Calculated properties

r²SCAN run on AsMnRu (P6̄2m), (112̄2) facet finished: specific surface energy = 1.48 J/m²
r²SCAN run on Pd₂Pt₃Sr (P6/mmm), (213̄0) facet finished: specific surface energy = 1.60 J/m²
r²SCAN run on Bi₃InO₆ (Cmc2₁), (130) facet finished: specific surface energy = 0.45 J/m²
r²SCAN run on Sc₅Te₈ (C2/m), (100) facet finished: specific surface energy = 0.45 J/m²
r²SCAN run on Ti3GeN2 (P63/mmc), (10-12) surface finished: specific surface energy = 1.77 J/m²
r²SCAN+rVV10 run on Au₂GeHgSTe₃ (Cm), (201̄) facet (remark: perhaps lowered by a distortion) finished: specific surface energy = 0.33 J/m²
r²SCAN run on GaNi₂Ta (Fm3̄m), (111) facet, treated as non-magnetic finished: specific surface energy = 2.10 J/m²
r²SCAN run on C₂CsN₅ (C2/c), (001) facet finished: specific surface energy = 0.08 J/m²